Calculated properties

trigonal Mn₆Nb₆Ge₃SiBAs in P3 | r²SCAN | density: 7.70 g/cm³ | energy above competing phases: 23 meV/atom | cohesive energy: 5.12 eV/atom | states at Fermi level: 0.53 per eV per atom
TiPd3Si3 in Pnma | r²SCAN | density: 7.08 g/cm³ | energy above competing phases: 148 meV/atom | cohesive energy: 4.95 eV/atom | states at Fermi level: 0.38 per eV per atom
orthorhombic Bi₂PdMg in Cmce | r2SCAN+rVV10 | density: 9.33 g/cm³ | energy above competing phases: 95 meV/atom | cohesive energy: 3.11 eV/atom | states at Fermi level: 0.47 per eV per atom
trigonal NiGe₆ in P3̄m1, treated as non-magnetic | r²SCAN | density: 5.76 g/cm³ | cohesive energy: 4.03 eV/atom | states at Fermi level: 0.154 per eV per atom
ZnPtO2 in R-3m | r²SCAN | density: 10.71 g/cm³ | energy above competing phases: 153 meV/atom | cohesive energy: 4.14 eV/atom | states at Fermi level: 0.67 per eV per atom
orthorhombic CdCuSi₃As₅ in C222₁ | r2SCAN+rVV10 | density: 4.86 g/cm³ | energy above competing phases: 38 meV/atom | cohesive energy: 3.62 eV/atom
orthorhombic Cr₅B₂ in Cmmm | r²SCAN | density: 6.57 g/cm³ | energy above competing phases: 19 meV/atom | cohesive energy: 4.48 eV/atom | states at Fermi level: 0.39 per eV per atom
trigonal In₂Mg₂SrN₄ in P3̄m1 | r²SCAN | density: 5.30 g/cm³ | cohesive energy: 3.83 eV/atom